[scalar-relativistic Hartree-Fock] single gas-phase pair of neutral K and Y atoms, state: lowest found, energy reference: free atoms (remark: not checked against measurements): interaction energy at a separation of 0.6 Å = 793.0 eV, interaction energy at a separation of 0.7 Å = 501.6 eV, interaction energy at a separation of 0.8 Å = 327.4 eV, interaction energy at a separation of 0.9 Å = 215.9 eV, interaction energy at a separation of 1 Å = 145.1 eV, interaction energy at a separation of 1.1 Å = 100.4 eV
[scalar-relativistic Hartree-Fock] single gas-phase pair of neutral He and Mo atoms, state: lowest found, energy reference: free atoms (remark: not checked against measurements): interaction energy at a separation of 0.3 Å = 766.8 eV, interaction energy at a separation of 0.35 Å = 548.2 eV, interaction energy at a separation of 0.4 Å = 397.0 eV, interaction energy at a separation of 0.45 Å = 290.6 eV, interaction energy at a separation of 0.5 Å = 215.7 eV, interaction energy at a separation of 0.6 Å = 124.3 eV